DFT results

amorphous In-Zn mixed oxide with a molar In-to-Zn ratio of 1:1, O atom (bonded to 2 In and 2 Zn; 3.40 Å from the defect) at interstitial H (charge -1; as H on metal; nearest metals Zn at 1.6 Å, In at 2.1 Å, In at 2.3 Å, Zn at 2.6 Å and Zn at 3.1 Å) / r2SCAN (remark: such values missed their lab check; a learned potential made the glass; usually not the lowest form at this charge; includes a lasting rearrangement of the glass) / electric quadrupole coupling constant C_Q of the O-17 nucleus -1.71 MHz / quadrupolar asymmetry parameter ηQ 0.83
amorphous oxide with a metal composition of In:Ga:Zn = 2:1:1, O atom (bonded to 1 In and 3 Zn; 3.16 Å from the defect) at an O vacancy (charge +2; the missing O was bonded to 3 In and 1 Zn; nearest metals In at 2.4 Å, Zn at 2.5 Å, In at 2.6 Å, In at 2.6 Å and In at 3.4 Å) / LAK on r2SCAN geometries (remark: such values missed their lab check; a learned potential made the glass) / electric quadrupole coupling constant C_Q of the O-17 nucleus -3.66 MHz
amorphous Ga-Zn oxide (Ga:Zn = 1:2), O atom (bonded to 2 Ga and 2 Zn; 3.36 Å from the defect) at an O vacancy (charge +2; the missing O was bonded to 2 Ga and 2 Zn; nearest metals Zn at 1.6 Å, Zn at 2.1 Å, Ga at 2.4 Å, Ga at 2.9 Å and Zn at 3.1 Å) / r2SCAN (remark: such values missed their lab check; a learned potential made the glass; includes a lasting rearrangement of the glass) / electric quadrupole coupling constant C_Q of the O-17 nucleus -2.63 MHz / quadrupolar asymmetry parameter ηQ 0.39
amorphous oxide with a metal composition of In:Ga:Zn = 3:1:2, O atom (bonded to 1 Ga and 2 Zn; 3.00 Å from the defect) at an O vacancy holding one H (charge -1; as H on metal; the missing O was bonded to 2 In and 2 Zn; nearest metals In at 1.3 Å, In at 1.7 Å, In at 2.8 Å, Zn at 3.8 Å and Ga at 3.8 Å) / r2SCAN (remark: such values missed their lab check; a learned potential made the glass; metals trap two of the electrons, and in HSE06 such forms are almost never as stable as charge +1; the sign means little, as η is near 1) / electric quadrupole coupling constant C_Q of the O-17 nucleus 4.63 MHz / quadrupolar asymmetry parameter ηQ 0.95
amorphous oxide with a metal composition of In:Ga:Zn = 1:3:2, O atom (bonded to 1 Ga and 2 Zn; 3.90 Å from the defect) at an O vacancy holding one H (charge -1; as H on metal; the missing O was bonded to 1 In and 3 Ga; nearest metals Ga at 1.8 Å, Ga at 2.2 Å, In at 2.2 Å, Ga at 2.4 Å and Ga at 3.0 Å) / r2SCAN (remark: such values missed their lab check; a learned potential made the glass; metals trap two of the electrons, and in HSE06 such forms are almost never as stable as charge +1; includes a lasting rearrangement of the glass) / electric quadrupole coupling constant C_Q of the O-17 nucleus 5.64 MHz / quadrupolar asymmetry parameter ηQ 0.88
amorphous In-Ga mixed oxide with a molar In-to-Ga ratio of 1:1, O atom (neighbours Ga at 1.86 Å (which has 3 O), Ga at 1.94 Å (5 O), In at 2.07 Å (7 O); 3.32 Å from the defect) at an O vacancy (charge 0; the missing O was bonded to 1 In and 2 Ga; nearest metals Ga at 1.6 Å, In at 1.6 Å, Ga at 2.7 Å, Ga at 3.0 Å and In at 3.2 Å) / r2SCAN (remark: such values missed their lab check; a learned potential made the glass) / electric quadrupole coupling constant C_Q of the O-17 nucleus 5.44 MHz / quadrupolar asymmetry parameter ηQ 0.52
amorphous oxide with a metal composition of In:Ga:Zn = 1:4:1, O atom (bonded to 4 Ga; 2.88 Å from the defect) at an O vacancy holding one H (charge -1; as H on metal; the missing O was bonded to 3 Ga; nearest metals Ga at 1.8 Å, Ga at 2.2 Å, Ga at 2.4 Å, Ga at 2.8 Å and Zn at 3.2 Å) / r2SCAN (remark: such values missed their lab check; a learned potential made the glass; it may ionize in a larger cell; metals trap two of the electrons, and in HSE06 such forms are almost never as stable as charge +1) / electric quadrupole coupling constant C_Q of the O-17 nucleus 2.64 MHz / quadrupolar asymmetry parameter ηQ 0.84
non-crystalline InGaZnO₄, O atom (bonded to 1 In and 3 Zn; 3.86 Å from the defect) at an O vacancy holding one H (charge -1; as H on metal; the missing O was bonded to 1 Ga and 2 Zn; nearest metals Ga at 1.7 Å, Zn at 1.9 Å, Zn at 2.1 Å, Ga at 3.2 Å and Ga at 3.6 Å) / HSE06 on r2SCAN geometries (remark: such values missed their lab check; a learned potential made the glass; it may ionize in a larger cell; metals trap two of the electrons, and in HSE06 such forms are almost never as stable as charge +1) / electric quadrupole coupling constant C_Q of the O-17 nucleus -2.61 MHz
amorphous oxide with a metal composition of In:Ga:Zn = 1:1:4, O atom (bonded to 2 Ga and 1 Zn; to 2 Ga and 2 Zn without the defect; 3.86 Å from the defect) at an O vacancy holding one H (charge +1; as H on metal; the missing O was bonded to 1 In and 2 Zn; nearest metals Zn at 1.8 Å, In at 2.0 Å, Zn at 3.0 Å, Zn at 3.1 Å and Ga at 3.1 Å) / LAK on r2SCAN geometries (remark: such values missed their lab check; a learned potential made the glass) / electric quadrupole coupling constant C_Q of the O-17 nucleus 5.01 MHz
non-crystalline In₂O₃, O atom (bonded to 4 In at 2.09 to 2.33 Å), pristine, quenched model 3 / r2SCAN (remark: such values missed their lab check; a learned potential made the glass) / electric quadrupole coupling constant C_Q of the O-17 nucleus -1.57 MHz / quadrupolar asymmetry parameter ηQ 0.49
amorphous In-Ga mixed oxide with a molar In-to-Ga ratio of 3:1, O atom (bonded to 4 In at 2.18 to 2.31 Å) (the lower in coupling of 2 such), pristine, quenched model 2 / HSE06 on r2SCAN geometries (remark: such values missed their lab check; a learned potential made the glass) / electric quadrupole coupling constant C_Q of the O-17 nucleus -2.74 MHz
amorphous In-Zn mixed oxide with a molar In-to-Zn ratio of 2:1, O atom (bonded to 4 In; 3.67 Å from the defect) at interstitial H (charge +1; as a hydroxyl; nearest metals Zn at 2.7 Å, In at 2.7 Å, In at 2.9 Å, Zn at 3.0 Å and In at 3.2 Å) / LAK on r2SCAN geometries (remark: such values missed their lab check; a learned potential made the glass) / electric quadrupole coupling constant C_Q of the O-17 nucleus -1.39 MHz
amorphous oxide with a metal composition of In:Ga:Zn = 4:2:3, O atom (bonded to 1 Ga and 2 Zn at 1.82 to 1.92 Å), pristine, quenched model 3 / r2SCAN with semicore states (remark: such values missed their lab check; a learned potential made the glass; the sign means little, as η is near 1) / electric quadrupole coupling constant C_Q of the O-17 nucleus -4.65 MHz
amorphous oxide with a metal composition of In:Ga:Zn = 2:2:1, O atom (bonded to 2 In and 2 Ga; to 1 In and 2 Ga without the defect; 2.69 Å from the defect) at interstitial H (charge -1; as H on metal; nearest metals Ga at 1.7 Å, Zn at 1.7 Å, In at 3.0 Å, Ga at 3.0 Å and In at 3.2 Å) / HSE06 on r2SCAN geometries (remark: such values missed their lab check; a learned potential made the glass; usually not the lowest form at this charge; includes a lasting rearrangement of the glass) / electric quadrupole coupling constant C_Q of the O-17 nucleus 3.16 MHz
amorphous In-Zn oxide (In:Zn = 1:3), O atom (bonded to 4 Zn at 1.94 to 2.08 Å), defect-free, quenched sample 3 / HSE06 on r2SCAN geometries (remark: such values missed their lab check; a learned potential made the glass) / electric quadrupole coupling constant C_Q of the O-17 nucleus 3.44 MHz
amorphous oxide with a metal composition of In:Ga:Zn = 2:1:2, O atom (bonded to 3 In and 1 Zn; to 2 In and 2 Zn without the defect; 2.84 Å from the defect) at interstitial H (charge -1; as H on metal; nearest metals Zn at 1.7 Å, In at 1.8 Å, In at 2.4 Å, In at 3.1 Å and Zn at 3.6 Å) / r2SCAN (remark: such values missed their lab check; a learned potential made the glass; usually not the lowest form at this charge) / electric quadrupole coupling constant C_Q of the O-17 nucleus 3.11 MHz / quadrupolar asymmetry parameter ηQ 0.33
amorphous oxide with a metal composition of In:Ga:Zn = 1:1:2, O atom (bonded to 1 In, 1 Ga and 1 Zn at 1.81 to 2.05 Å), pristine, quenched model 6 / LAK on r2SCAN geometries (remark: such values missed their lab check; a learned potential made the glass) / electric quadrupole coupling constant C_Q of the O-17 nucleus 4.36 MHz
amorphous In-Ga mixed oxide with a molar In-to-Ga ratio of 1:5, O atom (of a hydroxyl; neighbours Ga at 1.89 Å (which has 4 O), Ga at 2.00 Å (5 O); H at 0.967 Å; 0.97 Å from the defect) at interstitial H (charge +1; as a hydroxyl; nearest metals Ga at 2.5 Å, Ga at 2.5 Å, Ga at 2.7 Å, Ga at 2.8 Å and Ga at 3.1 Å) / HSE06 on r2SCAN geometries (remark: such values missed their lab check; a learned potential made the glass; the sign means little, as η is near 1) / electric quadrupole coupling constant C_Q of the O-17 nucleus 7.42 MHz / quadrupolar asymmetry parameter ηQ 0.94
amorphous In-Ga-Zn oxide (In:Ga:Zn = 4:1:1), O atom (bonded to 3 In; 2.67 Å from the defect) at interstitial H (charge -1; as a hydroxyl; nearest metals In at 2.3 Å, Zn at 2.4 Å, In at 2.5 Å, Zn at 2.5 Å and In at 2.7 Å) / LAK on r2SCAN geometries (remark: such values missed their lab check; a learned potential made the glass; it may ionize in a larger cell; metals trap two of the electrons, and in HSE06 such forms are almost never as stable as charge +1) / electric quadrupole coupling constant C_Q of the O-17 nucleus 3.76 MHz
amorphous oxide with a metal composition of In:Ga:Zn = 5:1:6, O atom (bonded to 1 In and 3 Zn; 2.94 Å from the defect) at an O vacancy holding one H (charge -1; as H on metal; the missing O was bonded to 2 In and 2 Zn; nearest metals Zn at 1.8 Å, In at 2.0 Å, Zn at 2.3 Å, In at 2.7 Å and In at 3.7 Å) / r2SCAN (remark: such values missed their lab check; a learned potential made the glass; it may ionize in a larger cell; metals trap two of the electrons, and in HSE06 such forms are almost never as stable as charge +1) / electric quadrupole coupling constant C_Q of the O-17 nucleus -2.02 MHz / quadrupolar asymmetry parameter ηQ 0.80
non-crystalline Ga₂O₃, O atom (bonded to 3 Ga at 1.85 to 2.00 Å) (the lower in coupling of 2 such), pristine, quenched model 3 / r2SCAN with semicore states (remark: such values missed their lab check; a learned potential made the glass) / electric quadrupole coupling constant C_Q of the O-17 nucleus 5.65 MHz
amorphous oxide with a metal composition of In:Ga:Zn = 5:1:3, O atom (bonded to 3 In and 1 Ga at 1.86 to 2.44 Å), pristine, quenched model 2 / r2SCAN (remark: such values missed their lab check; a learned potential made the glass; the sign means little, as η is near 1) / electric quadrupole coupling constant C_Q of the O-17 nucleus 3.06 MHz / quadrupolar asymmetry parameter ηQ 0.94
amorphous oxide with a metal composition of In:Ga:Zn = 1:3:6, O atom (neighbours Ga at 1.84 Å (which has 4 O), Ga at 1.88 Å (4 O), Zn at 1.98 Å (4 O); 3.63 Å from the defect) at an O vacancy (charge 0; the missing O was bonded to 2 Ga and 1 Zn; nearest metals Ga at 1.3 Å, Ga at 1.3 Å, Zn at 3.0 Å, Zn at 3.0 Å and Zn at 3.5 Å) / r2SCAN (remark: such values missed their lab check; a learned potential made the glass; includes a lasting rearrangement of the glass) / electric quadrupole coupling constant C_Q of the O-17 nucleus 5.70 MHz / quadrupolar asymmetry parameter ηQ 0.65
amorphous oxide with a metal composition of In:Ga:Zn = 3:1:1, O atom (bonded to 1 In, 1 Ga and 2 Zn at 1.86 to 2.13 Å), pristine, quenched model 4 / r2SCAN (remark: such values missed their lab check; a learned potential made the glass) / electric quadrupole coupling constant C_Q of the O-17 nucleus -1.67 MHz / quadrupolar asymmetry parameter ηQ 0.75
amorphous oxide with a metal composition of In:Ga:Zn = 1:2:1, O atom (bonded to 3 Ga at 1.89 to 1.98 Å), pristine, quenched model 3 / HSE06 on r2SCAN geometries (remark: such values missed their lab check; a learned potential made the glass) / electric quadrupole coupling constant C_Q of the O-17 nucleus 4.62 MHz
amorphous oxide with a metal composition of In:Ga:Zn = 10:1:1, O atom (bonded to 4 In at 2.18 to 2.26 Å), pristine, quenched model 2 / r2SCAN with semicore states (remark: such values missed their lab check; a learned potential made the glass) / electric quadrupole coupling constant C_Q of the O-17 nucleus 3.06 MHz
amorphous Ga-Zn oxide (Ga:Zn = 5:1), O atom (bonded to 3 Ga; 3.99 Å from the defect) at an O vacancy holding one H (charge -1; as H on metal; the missing O was bonded to 3 Ga; nearest metals Ga at 1.5 Å, Ga at 1.7 Å, Ga at 2.1 Å, Ga at 3.2 Å and Ga at 3.4 Å) / LAK on r2SCAN geometries (remark: such values missed their lab check; a learned potential made the glass; metals trap two of the electrons, and in HSE06 such forms are almost never as stable as charge +1) / electric quadrupole coupling constant C_Q of the O-17 nucleus 5.44 MHz
amorphous In-Ga-Zn oxide (In:Ga:Zn = 2:3:1), O atom (of a hydroxyl; neighbours Ga at 1.90 Å (which has 4 O), Ga at 1.98 Å (3 O); H at 1.003 Å; 1.0 Å from the defect) at interstitial H (charge -1; as a hydroxyl; nearest metals Ga at 2.5 Å, Ga at 2.7 Å, In at 2.8 Å, In at 3.0 Å and Ga at 3.2 Å) / LAK on r2SCAN geometries (remark: such values missed their lab check; a learned potential made the glass; it may ionize in a larger cell; metals trap two of the electrons, and in HSE06 such forms are almost never as stable as charge +1; the sign means little, as η is near 1) / electric quadrupole coupling constant C_Q of the O-17 nucleus -5.25 MHz / quadrupolar asymmetry parameter ηQ 0.99
amorphous In-Ga mixed oxide with a molar In-to-Ga ratio of 2:1, O atom (bonded to 4 In; 3.50 Å from the defect) at an O vacancy holding one H (charge -1; as H on metal; the missing O was bonded to 2 In and 1 Ga; nearest metals In at 1.8 Å, In at 2.2 Å, Ga at 2.9 Å, Ga at 3.2 Å and Ga at 3.2 Å) / r2SCAN (remark: such values missed their lab check; a learned potential made the glass; it may ionize in a larger cell; metals trap two of the electrons, and in HSE06 such forms are almost never as stable as charge +1; the sign means little, as η is near 1) / electric quadrupole coupling constant C_Q of the O-17 nucleus -1.45 MHz / quadrupolar asymmetry parameter ηQ 0.90
amorphous oxide with a metal composition of In:Ga:Zn = 2:1:3, O atom (bonded to 2 In, 1 Ga and 1 Zn; to 3 In and 1 Ga without the defect; 2.75 Å from the defect) at interstitial H (charge -1; as a hydroxyl; nearest metals Zn at 2.4 Å, Ga at 2.5 Å, In at 2.7 Å, In at 2.7 Å and In at 2.7 Å) / r2SCAN (remark: such values missed their lab check; a learned potential made the glass; metals trap two of the electrons, and in HSE06 such forms are almost never as stable as charge +1; includes a lasting rearrangement of the glass) / electric quadrupole coupling constant C_Q of the O-17 nucleus 4.08 MHz / quadrupolar asymmetry parameter ηQ 0.15